Calculated properties

At the PBEsol level, tetragonal Li2BaGeO4 in I-42m, no. 121 shows an energy of formation of -2.29 eV per atom.

According to r2SCAN, Ba2IrPdO6 in Fm-3m has an energy of formation of -1.65 eV per atom.

According to LDA, tetragonal Ir-Cu-Zn compound Ir2CuZn5 in I4/mmm, no. 139 (remark: doubtful: it includes the strain energy of another functional's geometry) has an energy of formation of -0.20 eV per atom.

At the PBEsol level, Cu2WO5 in C2/m (remark: doubtful) shows an energy of formation of -1.30 eV per atom.

At the rev-vdW-DF2 level, hexagonal antimony selenide bromide in P63mc, no. 186 shows an energy of formation of -0.55 eV per atom.

Experiment gives Sr2SiO4 (orthorhombic, Pnma) a formation enthalpy of -2305 kJ/mol (298 K). According to revTPSS, tetragonal distrontium silicate in I4/mmm, no. 139 has an energy of formation of -2.91 eV per atom.

According to SevenNet-l3i5 (machine-learned potential), rhombohedral InAl3PSb3 in R3m, no. 160 has an energy of formation of -0.21 eV per atom.

At the MACE-MPA-0 (machine-learned potential) level, rhombohedral LaCuO3 shows an energy of formation of -2.17 eV per atom.

According to PET-OMat-S (machine-learned potential), trigonal silver copper sulfide AgCu4S4 in P-3m1, no. 164 has an energy of formation of -0.16 eV per atom.

At the PET-OMat-S (machine-learned potential) level, tetragonal Mn-Fe-Co-Ni compound MnFe2CoNi in P4mm, no. 99 shows an energy of formation of 0.01 eV per atom.

According to optB88-vdW, triclinic C12H4I4O2S4 in P-1, no. 2 (remark: doubtful: it includes the strain energy of another functional's geometry) has an energy of formation of -0.01 eV per atom.

At the PBEsol level, orthorhombic Sc-Rh-In compound ScRh4In3 in Pmmm, no. 47 shows an energy of formation of -0.65 eV per atom.

At the SevenNet-0+D3(BJ) (machine-learned potential) level, triclinic C13H17F2N5O2Pt in P-1, no. 2 (remark: doubtful: it relaxed to a cell whose proportions differ from the given one's by over 8%) shows an energy of formation of -0.29 eV per atom.

According to PBEsol, hexagonal Pt-Co-In compound PtCo4In in P-6m2, no. 187 has an energy of formation of 0.21 eV per atom.

At the LDA level, tetragonal strontium copper fluoride SrCuF4 in I4/mcm, no. 140 (remark: doubtful: it includes the strain energy of another functional's geometry) shows an energy of formation of -3.01 eV per atom.

According to TM, trigonal Ru-Cu-Co compound RuCuCo in P3m1, no. 156 (remark: doubtful: it includes the strain energy of another functional's geometry) has an energy of formation of 0.19 eV per atom.

At the HSE06 level, monoclinic indium zinc telluride In2ZnTe2 in P21/m, no. 11 (remark: doubtful: it includes the strain energy of another functional's geometry) shows an energy of formation of -0.21 eV per atom.

According to AM05, tetragonal La-Pt-In-Sn compound La2Pt4InSn3 in P-4m2, no. 115 (remark: doubtful: it includes the strain energy of another functional's geometry) has an energy of formation of -0.84 eV per atom.

At the PET-OMat-S (machine-learned potential) level, rhombohedral Sn3Si4Ge7 in R3m, no. 160 (R3m order with 14% unlike pairs) shows an energy of formation of 0.09 eV per atom.

According to PET-OMat-S (machine-learned potential), hexagonal erbium copper germanide ErCuGe in P63/mmc, no. 194 has an energy of formation of -0.68 eV per atom.

According to r2SCAN, Mo4TaN4 in I4/m has an energy of formation of -0.51 eV per atom.

According to r2SCAN, tetragonal magnesium mercury zinc selenide Mg2Hg2ZnSe5 in I-4m2, no. 119 has an energy of formation of -0.83 eV per atom.

At the PBEsol level, tetragonal gold tantalum fluoride AuTaF6 in P42/mcm, no. 132 shows an energy of formation of -2.43 eV per atom.

At the RPA@r2SCAN level, hexagonal calcium copper arsenide CaCuAs in P-6m2, no. 187 (remark: doubtful: it includes the strain energy of another functional's geometry) shows an energy of formation of -0.84 eV per atom.

At the PBEsol level, rhombohedral H6NiO3F3 in R3m, no. 160 shows an energy of formation of -1.32 eV per atom.

At the PBEsol level, tetragonal potassium nickel bromide K2NiBr4 in I4/mmm, no. 139 (remark: doubtful) shows an energy of formation of -1.24 eV per atom.

At the r2SCAN level, orthorhombic Ga3Se2S in Immm, no. 71 shows an energy of formation of -0.40 eV per atom.

According to PBEsol, orthorhombic Pd-Sn compound Pd5Sn in Pmmn, no. 59 has an energy of formation of -0.38 eV per atom.

According to MS1, orthorhombic hafnium cobalt nickel silicide Hf2Co3NiSi4 in C222, no. 21 (remark: doubtful: it includes the strain energy of another functional's geometry) has an energy of formation of -0.66 eV per atom.

According to SevenNet-0 (machine-learned potential), tetragonal Tl3SeO4F in I4/mcm, no. 140 has an energy of formation of -1.05 eV per atom.

According to HSE06, monoclinic Ni-Ag-Sn compound NiAgSn2 in P21/m, no. 11 has an energy of formation of -0.01 eV per atom.

At the RPA@r2SCAN level, tetragonal titanium niobium selenide TiNbSe in P4/nmm, no. 129 shows an energy of formation of -0.81 eV per atom.